{"formula": "Zr3RuO", "sg": "Cmcm", "case": "dilute Co solute", "xc": "r2SCAN", "remark": "it replaces Ru", "ΔH_sol at saturation [eV]": -0.20, "ΔV [Å³ per solute atom]": -3.2, "μ_solute [μB]": 1.1}
{"formula": "orthorhombic intermetallic NdNiGa2", "sg": "Cmmm", "case": "(100) face, top layer NdNiGa2, then NdNiGa2", "xc": "r2SCAN", "tensile surface stress τ averaged over in-plane directions [N/m]": 1.4}